Within SCAN, Pt6TeSe5 (R32) (remark: doubtful: it includes the strain energy of another functional's geometry) is found to have an enthalpy of mixing ΔH_mix from the P63/mmc end members PtTe and PtSe of -8.140 meV atom⁻¹.